Relaxed structures from a DFT study of a Si vacancy near the interface of SiO2 on Si(111)

They can include metastable forms and reference structures, such as a clean host or a free molecule. Learned potentials proposed many of the starting structures, and made any amorphous part.

A periodic cell (H6O85Si181, charge +1, net moment 1 μB), relaxed in r2SCAN:
272
Lattice="11.5491 0 0 0 13.3358 0 -0.2515 0.7446 30.4363" pbc="T T T"
Si 9.515 3.628 0.546
Si 9.381 10.585 0.623
Si 7.798 13.217 0.589
Si 0.205 0.435 0.678
Si 1.974 3.475 0.727
Si 3.752 6.871 0.706
Si 11.498 7.006 0.729
Si 1.803 10.222 0.682
Si 5.514 10.307 0.672
Si 3.837 0.415 0.763
Si 5.771 3.487 0.8
Si 7.6 6.874 0.823
Si 7.534 9.216 1.332
Si 7.754 2.265 1.381
Si 11.439 2.581 1.49
Si 1.838 5.774 1.485
Si 9.583 5.82 1.481
Si 3.704 9.094 1.51
Si 11.335 9.312 1.465
Si 1.948 12.427 1.476
Si 5.725 12.478 1.5
Si 5.684 5.749 1.553
Si 3.851 2.516 1.747
Si 7.604 9.168 3.732
Si 7.675 2.447 3.768
Si 1.872 5.782 3.847
Si 9.582 5.81 3.835
Si 11.455 9.164 3.814
Si 1.875 12.491 3.843
Si 11.488 2.502 3.86
Si 5.692 5.808 3.886
Si 3.765 9.142 3.853
Si 5.71 12.496 3.852
Si 9.584 12.493 3.877
Si 3.814 2.493 4.038
Si 9.57 1.37 4.632
Si 7.646 4.683 4.582
Si 1.831 8.026 4.596
Si 5.709 8.05 4.612
Si 9.523 8.053 4.584
Si 3.789 11.369 4.638
Si 7.642 11.367 4.587
Si 11.493 11.372 4.623
Si 1.852 1.367 4.663
Si 5.764 1.363 4.668
Si 3.783 4.726 4.72
Si 11.489 4.714 4.657
Si 7.645 4.697 6.949
Si 1.847 1.358 7.023
Si 5.738 1.361 7.014
Si 9.566 1.367 6.997
Si 3.785 4.714 7.049
Si 11.489 4.706 7.005
Si 1.847 8.03 6.957
Si 5.713 8.046 6.974
Si 9.542 8.041 6.96
Si 3.784 11.371 6.998
Si 7.645 11.364 6.963
Si 11.483 11.374 6.986
Si 7.65 0.238 7.779
Si 11.469 0.245 7.801
Si 3.792 0.259 7.789
Si 1.854 3.59 7.793
Si 5.73 3.594 7.765
Si 9.556 3.596 7.763
Si 3.779 6.945 7.771
Si 7.626 6.921 7.762
Si 11.473 6.937 7.761
Si 1.849 10.245 7.758
Si 5.715 10.264 7.77
Si 9.559 10.258 7.769
Si 1.858 3.59 10.141
Si 5.737 3.592 10.112
Si 9.558 3.598 10.113
Si -0.058 6.933 10.123
Si 3.785 6.931 10.122
Si 7.628 6.927 10.134
Si 1.84 10.239 10.115
Si 5.715 10.264 10.132
Si 9.562 10.262 10.14
Si 7.64 13.574 10.132
Si 3.788 0.26 10.158
Si 11.462 13.578 10.159
Si -0.083 2.48 10.898
Si 3.806 2.51 10.896
Si 7.651 2.462 10.896
Si 1.867 5.815 10.918
Si 5.696 5.804 10.915
Si 9.566 5.825 10.892
Si 3.775 9.152 10.888
Si 7.639 9.156 10.924
Si 1.848 12.454 10.894
Si 5.715 12.477 10.942
Si -0.082 9.138 10.954
Si 9.534 12.472 10.972
Si -0.077 2.48 13.242
Si 3.821 2.535 13.244
Si 7.667 2.457 13.245
Si 9.585 5.827 13.24
Si 3.768 9.149 13.23
Si 1.838 12.437 13.241
Si 1.881 5.812 13.283
Si 5.692 5.791 13.278
Si -0.095 9.127 13.333
Si 7.643 9.161 13.289
Si 5.711 12.478 13.311
Si 9.508 12.479 13.349
Si 1.89 1.364 13.853
Si 7.667 4.691 13.947
Si 5.719 1.396 14.028
Si -0.053 4.699 14.032
Si 5.699 8.037 13.962
Si 3.772 11.352 14.041
Si 9.575 1.381 14.128
Si 1.87 8.03 14.064
Si 9.513 8.006 14.142
Si -0.114 11.365 14.08
Si 3.772 4.721 14.191
Si 7.593 11.348 14.204
Si 1.928 1.34 16.137
Si 7.695 4.653 16.263
Si 5.69 8.035 16.28
Si 5.713 1.406 16.371
Si -0.022 4.711 16.381
Si 1.88 8.034 16.421
Si 3.739 11.339 16.39
Si 11.376 11.357 16.438
Si 9.603 1.402 16.523
Si 9.472 7.939 16.539
Si 3.772 4.725 16.639
Si 7.546 11.326 16.63
Si 3.797 13.58 17.045
Si 1.765 10.271 17.117
Si 0.065 13.616 17.077
Si 1.81 3.449 17.158
Si 5.8 3.632 17.166
Si 7.443 6.782 17.177
Si -0.043 6.925 17.18
Si 7.603 13.641 17.184
Si 9.618 3.672 17.255
Si 3.847 7.04 17.318
Si 5.553 10.146 17.295
Si 9.491 10.156 17.317
H 3.753 13.62 18.525
O 1.512 2.999 18.736
O 6.905 6.457 18.73
O 0.536 13.788 18.659
O 7.41 0.54 18.808
O 6.143 3.858 18.774
O 1.649 10.312 18.75
O 9.739 3.902 18.895
O 4.124 7.424 18.925
O 5.235 9.835 18.907
O 9.562 9.938 18.964
Si 0.155 6.825 19.511
Si 1.182 1.639 19.555
Si 6.558 5.155 19.665
H 1.191 5.839 19.895
Si 4.527 8.708 19.869
O 10.235 6.285 20.045
O 0.587 8.288 20.124
O 7.959 11.663 20.063
Si 9.522 4.824 20.224
Si 1.607 9.559 20.172
Si 8.018 13.27 20.161
O 2.524 1.102 20.276
Si 8.895 10.381 20.369
O 9.534 13.774 20.35
O 7.927 4.887 20.481
O 3.134 9.177 20.545
O 0.107 1.924 20.722
O 5.301 5.348 20.683
O 7.985 9.235 21.048
O 5.53 8.456 21.14
O 1.106 10.64 21.255
Si 10.627 0.901 21.438
O 10.033 10.755 21.432
O 7.195 13.772 21.424
O 4.764 1.404 21.534
O 10.156 4.185 21.549
Si 3.166 1.482 21.698
Si 6.707 9.146 22.038
Si -0.133 11.308 22.026
O -0.141 12.921 21.95
O 2.728 2.985 22.133
Si 5.184 5.502 22.291
Si 6.014 0.87 22.39
O 9.991 1.786 22.647
O 1.395 6.856 22.577
O 6.283 10.615 22.577
O 6.642 6.079 22.672
O 3.942 6.447 22.766
Si 10.44 3.34 22.881
H 0.597 7.245 22.939
O 2.643 13.798 22.856
O 5.105 4.105 23.109
O 0.433 3.379 23.268
O 5.529 12.971 23.286
O 6.589 1.99 23.388
O 7.104 8.401 23.446
Si 2.001 3.4 23.527
Si 2.546 6.364 23.608
O -0.042 10.87 23.567
Si 6.009 11.555 23.855
Si 7.03 6.886 23.999
O 9.719 4.013 24.15
O 2.421 4.833 24.077
Si 5.997 3.263 24.156
Si 2.286 0.732 24.42
O 8.426 6.326 24.634
O 2.399 2.321 24.67
O 0.758 13.659 24.716
O 7.237 4.047 24.8
O 4.805 11.03 24.793
O 7.309 11.745 24.82
O 2.276 10.9 24.917
H 9.861 13.136 24.888
O 5.8 6.602 25.042
O 2.361 7.174 25.014
Si 0.695 10.608 24.963
Si 8.649 4.761 25.062
O 0.559 9.051 25.316
O 5.065 2.837 25.408
O 3.316 13.252 25.361
Si 3.532 11.659 25.564
Si 11.109 13.091 25.643
Si 1.467 7.969 26.095
O 0.01 11.581 26.062
Si 7.515 12.001 26.403
O 9.077 4.648 26.625
Si 5.748 6.283 26.63
O 7.515 13.582 26.755
O 8.916 11.322 26.858
Si 5.144 3.269 26.959
O 0.338 7.186 26.986
O 10.936 13.97 26.991
O 5.853 4.726 27.058
O 7.032 7.1 27.137
O 2.485 8.619 27.181
O 3.733 11.422 27.158
O 4.367 6.798 27.259
O 6.346 11.314 27.261
O 3.681 3.353 27.622
O 5.959 2.148 27.789
O 10.948 3.176 27.83
O 10.613 9.455 27.849
Si 7.334 1.326 27.941
O 1.59 1.8 27.875
O 8.529 2.386 27.868
Si 9.422 3.718 27.898
Si -0.004 1.688 28.022
Si 3.773 8.089 28.003
O 4.912 9.23 28.028
Si 5.001 10.842 27.982
O 9.459 7.114 28.081
Si 10.894 7.857 28.081
Si 9.277 10.349 28.092
Si 7.958 7.684 28.285
O 8.052 9.299 28.295
Si 2.709 2.647 28.676
O 9.225 4.464 29.33
O 9.388 11.26 29.431
O 7.374 13.926 29.388
O 11.206 1.113 29.53
O -0.008 7.676 29.548
O 3.378 7.672 29.507
O 5.017 11.365 29.506
O 3.504 1.564 29.602
O 1.974 3.801 29.578
H 1.588 10.984 29.627
O 7.265 7.24 29.661
H 5.332 4.262 29.76

A periodic cell (H6O85Si181, charge +2), relaxed in r2SCAN:
272
Lattice="11.5491 0 0 0 13.3358 0 -0.2515 0.7446 30.4363" pbc="T T T"
Si 9.532 3.675 0.53
Si 7.637 0.26 0.719
Si 11.429 0.331 0.742
Si 1.972 3.497 0.696
Si 0.014 6.92 0.733
Si 3.735 6.956 0.714
Si 1.842 10.294 0.691
Si 5.588 10.369 0.681
Si 3.785 0.422 0.768
Si 5.642 3.646 0.766
Si 7.612 6.88 0.843
Si 9.573 10.369 0.834
Si 7.62 2.534 1.347
Si 7.572 9.205 1.35
Si 11.475 2.573 1.382
Si 1.854 12.535 1.401
Si 1.892 5.745 1.484
Si 9.601 5.835 1.487
Si 3.741 9.173 1.493
Si 11.492 9.163 1.484
Si 5.679 12.553 1.497
Si 5.645 5.85 1.563
Si 3.818 2.533 1.734
Si 9.557 12.67 1.884
Si 7.626 2.442 3.711
Si 11.46 2.455 3.737
Si 7.61 9.107 3.725
Si 1.847 5.743 3.836
Si 9.573 5.773 3.831
Si 3.756 9.122 3.835
Si 11.454 9.101 3.815
Si 1.839 12.495 3.762
Si 5.657 12.528 3.834
Si 5.675 5.777 3.885
Si 3.772 2.486 4.016
Si 9.542 1.167 4.288
Si 1.814 1.35 4.634
Si 11.468 4.65 4.639
Si 7.643 4.656 4.592
Si 1.846 7.987 4.618
Si 5.69 8.019 4.636
Si 9.525 8.006 4.605
Si 0.032 11.282 4.614
Si 3.747 11.336 4.641
Si 5.734 1.381 4.666
Si 3.765 4.71 4.729
Si 7.429 11.243 4.662
Si 9.543 1.219 6.766
Si 7.632 4.654 6.941
Si 1.82 1.326 6.989
Si 5.716 1.335 7.004
Si 11.471 4.645 6.977
Si 3.769 4.677 7.05
Si 1.839 7.982 6.963
Si 5.703 8.003 6.983
Si 9.534 7.994 6.969
Si 3.756 11.348 6.991
Si 7.633 11.327 6.984
Si 11.451 11.342 6.95
Si 7.64 0.215 7.743
Si 9.543 3.478 7.653
Si 1.834 10.201 7.744
Si 3.767 0.238 7.779
Si 11.441 0.213 7.752
Si 1.838 3.549 7.787
Si 5.718 3.563 7.769
Si 3.77 6.903 7.786
Si 7.62 6.877 7.77
Si 11.462 6.878 7.756
Si 5.677 10.219 7.773
Si 9.552 10.208 7.769
Si 9.547 3.521 10.035
Si 1.845 3.556 10.133
Si 5.727 3.562 10.111
Si -0.069 6.891 10.115
Si 3.775 6.898 10.129
Si 7.62 6.891 10.134
Si 1.817 10.211 10.104
Si 5.705 10.238 10.134
Si 9.552 10.233 10.138
Si 7.637 13.548 10.104
Si 11.437 13.55 10.121
Si 3.772 13.569 10.145
Si 7.646 2.429 10.885
Si 11.453 2.444 10.881
Si 3.796 2.482 10.894
Si 1.857 5.78 10.92
Si 5.69 5.773 10.922
Si 9.558 5.76 10.853
Si 3.761 9.124 10.88
Si 7.633 9.123 10.921
Si 11.455 9.1 10.949
Si 1.828 12.43 10.874
Si 5.709 12.458 10.926
Si 9.525 12.446 10.963
Si 7.664 2.43 13.237
Si -0.091 2.454 13.228
Si 3.813 2.514 13.241
Si 9.577 5.785 13.213
Si 3.761 9.129 13.225
Si 1.822 12.417 13.224
Si 1.874 5.785 13.282
Si 5.686 5.767 13.282
Si -0.102 9.1 13.329
Si 7.638 9.139 13.285
Si 5.709 12.461 13.297
Si 9.499 12.458 13.341
Si 1.882 1.343 13.844
Si 7.664 4.663 13.949
Si 5.716 1.377 14.028
Si -0.059 4.671 14.028
Si 5.697 8.016 13.966
Si 3.767 11.337 14.023
Si 9.573 1.357 14.134
Si 1.868 8.007 14.066
Si 9.51 7.971 14.129
Si 11.428 11.343 14.077
Si 3.769 4.701 14.198
Si 7.589 11.328 14.203
Si 1.924 1.324 16.127
Si 7.693 4.634 16.265
Si 5.691 8.023 16.285
Si 5.709 1.395 16.372
Si -0.022 4.694 16.377
Si 1.881 8.018 16.422
Si 3.737 11.327 16.371
Si 11.368 11.342 16.436
Si 9.603 1.387 16.53
Si 9.474 7.915 16.531
Si 3.772 4.717 16.646
Si 7.546 11.316 16.629
Si 3.795 13.567 17.04
Si 1.769 10.262 17.108
Si 0.076 13.602 17.088
Si 1.818 3.434 17.158
Si 5.803 3.622 17.182
Si 7.447 6.764 17.189
Si -0.036 6.908 17.184
Si 7.603 13.633 17.193
Si 9.623 3.662 17.262
Si 3.857 7.038 17.344
Si 5.555 10.141 17.296
Si 9.491 10.135 17.323
H 3.739 13.6 18.52
O 1.534 2.98 18.73
O 6.913 6.439 18.737
O 1.663 10.309 18.736
O 0.568 13.771 18.659
O 7.401 0.538 18.809
O 6.139 3.853 18.787
O 9.743 3.904 18.894
O 4.149 7.429 18.942
O 5.232 9.843 18.903
O 9.556 9.908 18.965
Si 0.154 6.83 19.522
Si 1.206 1.626 19.567
Si 6.562 5.144 19.69
H 1.187 5.845 19.916
Si 4.536 8.725 19.889
O 10.224 6.296 20.028
O 7.981 11.663 20.035
O 0.581 8.302 20.108
Si 9.531 4.828 20.229
Si 1.608 9.568 20.168
Si 8.025 13.269 20.161
O 2.546 1.098 20.293
O 9.538 13.789 20.331
Si 8.905 10.381 20.375
O 7.937 4.873 20.492
O 3.13 9.18 20.541
O 0.112 1.928 20.706
O 5.313 5.341 20.713
O 7.989 9.253 21.072
O 5.532 8.518 21.168
O 1.112 10.665 21.232
Si 10.625 0.916 21.429
O 10.05 10.765 21.424
O 7.205 13.748 21.43
O 10.198 4.203 21.538
O 4.785 1.387 21.564
Si 3.187 1.479 21.721
O -0.142 12.94 21.944
Si -0.12 11.327 22.023
O 2.751 2.988 22.138
Si 6.719 9.19 22.077
Si 5.192 5.515 22.324
Si 6.056 0.892 22.417
O 9.979 1.808 22.625
O 1.403 6.908 22.577
O 6.341 10.667 22.633
O 6.648 6.105 22.689
O 3.945 6.465 22.774
Si 10.453 3.352 22.877
H 0.614 7.308 22.949
O 2.657 13.802 22.879
O 5.109 4.134 23.169
O 6.654 2.059 23.345
O 0.445 3.344 23.266
O 5.615 13.029 23.38
Si 2.013 3.407 23.529
O 7.103 8.427 23.473
Si 2.543 6.39 23.609
O -0.005 10.891 23.56
Si 6.071 11.595 23.929
Si 7.038 6.908 24.021
O 9.733 4.051 24.128
O 2.397 4.856 24.058
Si 6.04 3.281 24.178
Si 2.298 0.752 24.443
O 8.442 6.361 24.646
O 2.429 2.343 24.678
O 0.767 13.688 24.729
O 7.263 4.083 24.831
O 4.838 11.069 24.828
O 2.3 10.918 24.939
O 7.364 11.762 24.915
H 9.868 13.147 24.885
O 2.356 7.19 25.02
Si 0.715 10.637 24.969
Si 8.681 4.796 25.067
O 5.811 6.62 25.066
O 0.562 9.08 25.316
O 5.142 2.787 25.43
O 3.323 13.274 25.392
Si 3.552 11.684 25.59
Si 11.112 13.119 25.65
Si 1.461 7.993 26.096
O 0.014 11.604 26.06
Si 7.54 12.007 26.509
O 9.143 4.685 26.619
Si 5.739 6.3 26.653
O 7.474 13.574 26.902
O 10.915 0.664 26.986
Si 5.136 3.256 26.975
O 0.324 7.218 26.981
O 8.944 11.376 27.029
O 5.809 4.737 27.069
O 7.01 7.136 27.178
O 2.476 8.641 27.188
O 3.75 11.441 27.185
O 4.355 6.823 27.273
O 6.365 11.25 27.291
O 3.635 3.288 27.558
O 8.505 2.445 27.83
O 5.945 2.185 27.88
O 10.946 3.173 27.907
Si 9.435 3.749 27.901
Si 7.332 1.38 28.032
O 1.533 1.743 28.017
Si 3.748 8.102 28.023
O 10.636 9.48 27.968
Si 5.006 10.848 28.014
Si -0.072 1.653 28.109
O 9.451 7.146 28.074
Si 10.897 7.865 28.102
O 4.884 9.242 28.108
Si 9.305 10.38 28.246
Si 7.956 7.708 28.318
O 8.074 9.323 28.417
Si 2.696 2.639 28.682
O 9.198 4.516 29.32
O 7.442 0.738 29.528
O 10.998 1.038 29.544
O 3.333 7.671 29.52
O 5.055 11.412 29.526
O 3.543 1.602 29.615
O 2.033 3.857 29.554
O 0.006 7.589 29.55
H 1.595 10.97 29.637
O 9.436 11.255 29.621
H 5.198 4.418 29.728
O 7.275 7.223 29.691

A periodic cell (H6O85Si181, charge +3, net moment 1 μB), relaxed in r2SCAN:
272
Lattice="11.5491 0 0 0 13.3358 0 -0.2515 0.7446 30.4363" pbc="T T T"
Si 9.55 3.658 0.528
Si 9.489 9.68 0.516
Si 7.187 0.434 0.57
Si 1.934 3.422 0.685
Si 0.031 6.863 0.656
Si 3.723 6.939 0.706
Si 1.857 10.299 0.65
Si 5.528 10.35 0.668
Si 3.703 0.414 0.823
Si 5.638 3.594 0.754
Si 7.655 6.902 0.77
Si 11.254 0.205 1.007
Si 7.663 2.553 1.42
Si 0 9.116 1.443
Si 11.425 2.515 1.456
Si 1.892 5.699 1.468
Si 5.68 5.842 1.483
Si 9.612 5.829 1.466
Si 3.717 9.15 1.532
Si 7.455 9.188 1.466
Si 1.794 12.494 1.49
Si 5.571 12.49 1.593
Si 3.803 2.531 1.759
Si 9.741 12.629 3.445
Si 7.674 2.514 3.802
Si 11.512 2.578 3.824
Si 1.897 5.824 3.829
Si 9.612 5.847 3.823
Si 5.729 5.874 3.838
Si 7.644 9.23 3.815
Si 11.491 9.197 3.804
Si 1.925 12.528 3.84
Si 3.796 9.201 3.871
Si 5.752 12.552 3.911
Si 3.816 2.552 4.043
Si 9.613 1.396 4.541
Si 11.502 11.449 4.532
Si 7.79 11.497 4.453
Si 7.667 4.75 4.581
Si -0.026 4.766 4.649
Si 1.866 8.065 4.589
Si 5.731 8.099 4.626
Si 9.567 8.082 4.582
Si 1.856 1.413 4.651
Si 5.764 1.43 4.678
Si 3.82 4.791 4.698
Si 3.826 11.418 4.663
Si 9.595 1.392 6.924
Si 7.673 4.748 6.943
Si 1.878 8.07 6.948
Si -0.053 11.423 6.914
Si 7.727 11.441 6.868
Si 1.871 1.404 7.007
Si 5.764 1.41 7.019
Si -0.029 4.75 6.992
Si 3.822 4.768 7.029
Si 5.745 8.089 6.978
Si 9.582 8.083 6.957
Si 3.817 11.417 7.006
Si 7.689 0.286 7.749
Si 9.588 3.622 7.716
Si 1.865 10.296 7.718
Si 5.784 10.328 7.709
Si 9.597 10.308 7.74
Si -0.056 0.284 7.765
Si 3.816 0.307 7.783
Si 1.89 3.636 7.771
Si 5.759 3.644 7.757
Si -0.04 6.976 7.756
Si 3.81 6.991 7.767
Si 7.662 6.967 7.757
Si -0.058 0.276 10.128
Si 3.816 0.299 10.148
Si 7.676 0.274 10.106
Si 1.894 3.631 10.12
Si 5.769 3.633 10.101
Si 9.591 3.625 10.074
Si -0.023 6.969 10.114
Si 3.818 6.972 10.112
Si 7.665 6.964 10.125
Si 1.864 10.28 10.081
Si 5.77 10.313 10.084
Si 9.597 10.302 10.113
Si 3.819 9.205 10.846
Si -0.046 2.515 10.87
Si 3.841 2.55 10.885
Si 7.688 2.498 10.874
Si 5.731 5.844 10.905
Si 1.905 5.852 10.908
Si 9.605 5.852 10.87
Si -0.046 9.177 10.936
Si 7.679 9.196 10.904
Si 1.877 12.491 10.878
Si 5.752 12.518 10.919
Si 9.57 12.508 10.954
Si -0.043 2.51 13.215
Si 7.7 2.484 13.223
Si 3.852 2.569 13.231
Si 9.622 5.85 13.22
Si 3.807 9.189 13.195
Si 1.865 12.465 13.227
Si 1.918 5.841 13.269
Si 5.721 5.822 13.266
Si -0.062 9.156 13.315
Si 7.68 9.19 13.267
Si 5.746 12.51 13.288
Si 9.539 12.508 13.329
Si 1.927 1.395 13.844
Si 7.705 4.721 13.931
Si 5.737 8.072 13.95
Si 5.758 1.429 14.021
Si -0.007 4.725 14.024
Si 1.917 8.067 14.048
Si 3.812 11.387 14.03
Si 9.617 1.411 14.112
Si 9.554 8.032 14.129
Si -0.08 11.393 14.08
Si 3.811 4.753 14.194
Si 7.63 11.375 14.188
Si 1.958 1.356 16.127
Si 7.722 4.674 16.241
Si 5.719 8.057 16.267
Si 5.742 1.432 16.362
Si 0.021 4.731 16.371
Si 1.914 8.057 16.403
Si 3.773 11.366 16.378
Si 11.392 11.367 16.438
Si 9.635 1.425 16.5
Si 9.51 7.951 16.522
Si 3.799 4.745 16.641
Si 7.575 11.343 16.607
Si 1.809 10.299 17.117
Si 0.109 13.628 17.079
Si 3.836 13.608 17.053
Si 1.852 3.455 17.182
Si 5.848 3.661 17.177
Si 9.659 3.703 17.237
Si 7.486 6.806 17.176
Si 0.006 6.948 17.181
Si 7.647 13.659 17.169
Si 3.893 7.069 17.332
Si 5.595 10.167 17.304
Si 9.516 10.162 17.333
H 3.78 13.658 18.534
O 1.566 2.984 18.75
O 6.95 6.485 18.722
O 1.699 10.339 18.743
O 0.576 13.787 18.655
O 7.45 0.535 18.784
O 6.195 3.894 18.778
O 9.761 3.942 18.866
O 4.173 7.45 18.931
O 5.284 9.853 18.91
O 9.539 9.916 18.97
Si 0.211 6.857 19.519
Si 1.21 1.63 19.58
Si 6.614 5.189 19.677
H 1.252 5.873 19.893
Si 4.574 8.734 19.887
O 10.289 6.314 20.03
O 0.633 8.324 20.118
O 7.962 11.654 20.065
Si 9.573 4.855 20.209
Si 1.652 9.595 20.174
Si 8.013 13.263 20.158
O 2.522 1.074 20.338
Si 8.906 10.382 20.391
O 9.524 13.764 20.376
O 7.984 4.936 20.487
O 3.177 9.211 20.544
O 0.101 1.924 20.706
O 5.375 5.381 20.707
O 8.018 9.252 21.125
O 5.567 8.484 21.161
O 1.149 10.687 21.241
Si 10.63 0.905 21.444
O 10.076 10.776 21.405
O 7.117 13.77 21.362
O 10.229 4.178 21.493
O 4.706 1.434 21.664
Si 3.104 1.464 21.79
Si -0.1 11.326 22.023
O -0.126 12.94 21.973
Si 6.725 9.165 22.098
O 2.611 2.96 22.188
Si 5.224 5.496 22.315
Si 6.026 0.906 22.411
O 10.001 1.797 22.643
O 1.423 6.86 22.602
O 6.297 10.638 22.628
O 6.658 6.062 22.785
O 3.975 6.44 22.754
Si 10.39 3.365 22.865
O 2.548 13.787 22.943
H 0.639 7.263 22.982
O 5.112 4.094 23.116
O 6.703 2.052 23.324
O 0.339 3.493 23.391
O 5.588 13.027 23.356
O 7.081 8.406 23.51
Si 1.918 3.416 23.585
Si 2.591 6.353 23.604
O -0.004 10.857 23.553
Si 6.027 11.591 23.898
O 9.487 4.022 24.007
O 2.447 4.829 24.092
Si 6.999 6.904 24.105
Si 5.99 3.225 24.155
Si 2.2 0.736 24.511
O 2.269 2.33 24.73
O 8.37 6.32 24.778
O 4.815 11.085 24.834
Si 0.719 10.554 24.948
O 7.328 11.764 24.869
O 0.701 13.64 24.917
O 7.116 4.037 24.99
O 2.497 7.17 25.009
O 2.288 10.91 24.95
H 9.83 13.088 25.011
Si 8.58 4.725 25.103
O 4.963 2.599 25.245
O 5.785 6.675 25.183
O 0.621 8.976 25.234
O 3.281 13.283 25.424
Si 3.528 11.693 25.596
Si 11.059 12.977 25.792
Si 1.542 7.935 26.052
O -0.018 11.444 26.078
Si 7.534 12.001 26.448
O 9.23 4.518 26.58
Si 5.607 6.085 26.686
Si 4.785 3.005 26.794
O 5.283 4.531 26.924
O 0.45 7.067 26.916
O 8.941 11.316 26.888
O 7.536 13.566 26.865
O 2.502 8.651 27.15
O 3.751 11.456 27.191
O 10.821 13.681 27.236
O 6.387 11.292 27.317
O 3.289 2.881 27.395
O 7.026 6.377 27.404
O 4.376 6.819 27.396
O 8.033 8.93 27.454
O 10.619 9.254 27.648
O 5.676 1.978 27.68
Si 9.2 10.015 27.784
Si 7.13 1.365 27.926
O 8.185 2.549 27.891
Si 9.343 3.652 27.933
O 9.533 6.901 28.012
Si 10.947 7.685 27.978
Si 3.756 8.141 28.03
Si 5.013 10.867 28.002
O 10.747 2.862 28.063
Si 8.004 7.431 28.085
O 4.912 9.262 28.088
Si 11.25 1.36 28.391
O 1.305 1.446 28.473
Si 2.541 2.445 28.744
O 9.19 4.494 29.323
O 9.114 10.506 29.358
O 7.147 0.762 29.466
O 2.008 3.777 29.542
O 0.013 7.597 29.472
O 3.275 7.792 29.526
O 5.051 11.425 29.522
O 7.464 7.619 29.587
H 1.644 11.033 29.597
O 3.557 1.556 29.666
H 5.278 4.292 29.705
O 10.642 0.807 29.828
